Crystal	Symmetry	System	Theory	Remark	Result
Fe2PtPdSiGe	P4mm	1 + 1 superlattice	WC	-	density of electronic states g(E) within roughly 0.4 eV on either side of the Fermi level 0.693 states/eV per atom; degree of spin polarisation around EF -66.81 %; highest spin moment of any atom 1.824 Bohr magnetons; spin-orbit-induced magnetic anisotropy energy (positive for an easy axis) 0.234 meV atom⁻¹; magnetocrystalline anisotropy energy density (positive for an easy axis) 2.805 MJ/m³; orbital magnetic moment of the most magnetic element 0.057 Bohr magnetons
NbMoS₄	R3̄m	superlattice with a 2 + 2 repeat	r²SCAN-L	doubtful: it includes the strain energy of another functional's geometry	ΔHf -0.92 eV/atom
Zr₃Ti₃CN₂	P31m	superlattice with a 1 + 1 repeat	DFT (PBEsol)	-	ΔHf -1.08 eV/atom
MoAsP	Pmc21	1 + 1 superlattice	DFT (PBEsol)	-	volume per atom 15.5 Å^3/atom
MoMnCoGa	F4̄3m	-	MACE-MPA-0 (machine-learned potential)	-	ΔHf -0.09 eV/atom
Co₂NiAl	Fm3̄m	-	DFT (PBEsol)	-	total magnetic moment per atom 0.59 μ_B/atom
Ti₆CN₂	P3̄1m	-	MACE-MPA-0 (machine-learned potential)	-	polycrystalline shear modulus in the Voigt-Reuss-Hill approximation 65.73 GPa; Young's modulus (Voigt–Reuss–Hill average) 174.3 GPa; C11 327.1 GPa; C12 78.79 GPa; C13 83.54 GPa; C33 355.2 GPa
TaNbPt₂Se₆Te₂	P3m1	superlattice with a 1 + 1 repeat	rVV10	-	density of electronic states g(E) within roughly 0.4 eV on either side of the Fermi level 0.400 states/eV per atom
Ta5Ru	Cmmm	-	HSE06 hybrid DFT	-	computed band gap 0.00 eV
ErVS₄	I4₁/amd	-	r²SCAN0	-	highest spin moment of any atom 2.952 Bohr magnetons
Mg₂Hg₄S₄TeSe	Cm	-	PET-OMat-S (machine-learned potential)	-	elastic Debye temperature θD 174.6 K
ZrSnSi₂O₈	I4̄	superlattice with a 1 + 1 repeat	DFT (PBEsol)	-	average electron effective mass 0.47 m₀
RhIn₂	P4/mmm	-	DFT-LDA	-	computed band gap 0.00 eV
Cd₄SeTe₃	R3m	-	DFT (PBEsol)	-	onset energy of strong light absorption (abs. coeff. 10/μm) 2.027 eV; reflectance at 589 nm 30.26 %; index of refraction at 589 nm 3.358; absorption index k at 589 nm 0.518; index of refraction at 193 nm 1.407; absorption index k at 193 nm 2.257
Pu₂Ir₃Rh₃B₄	P6/mmm	superlattice with a 1 + 1 repeat	r2SCAN meta-GGA	-	density of electronic states g(E) within roughly 0.4 eV on either side of the Fermi level 0.598 states/eV per atom; degree of spin polarisation around EF 59.26 %; highest spin moment of any atom 5.319 Bohr magnetons
MnCoFe₂	P4/mmm	superlattice with a 2 + 2 repeat	r2SCAN meta-GGA	doubtful: it includes the strain energy of another functional's geometry	ΔHf 0.04 eV/atom